compound; symmetry; case; theory; half the trace of the surface stress tensor (tensile positive) [N/m]
(010)-oriented Co3Si4 surface; C2/m; Co3Si4 termination above Co3Si4; r2SCAN; 1.8
(10-1)-oriented Ni4P16W surface; C2/c; P termination above Ni and 3 P; r2SCAN; 1.3
(101)-oriented MnP-type molybdenum monoarsenide surface; -; As termination above As and Mo; r2SCAN; 2.1
(100)-oriented gamma-CuTi-type AgTi surface; -; a half-occupied layer of AgTi termination above AgTi; r2SCAN; 2.0
(010)-oriented Ag2In2S5Zn surface; Cm; Ag2In2S5Zn termination above Ag2In2S5Zn; r2SCAN; 0.4
(001)-oriented Ba2Bi2O2Se3 surface; C2/m; a half-occupied layer of Se termination above Bi, Se and O; r2SCAN+rVV10; 0.1
(001)-oriented InPd2Sr2 surface; C2/c; a half-occupied layer of In termination above Sr; r2SCAN; 1.0
(001)-oriented F8SbY surface; P2_1/m; a half-occupied layer of F termination above a half-occupied layer of F and Sb; r2SCAN; 0.4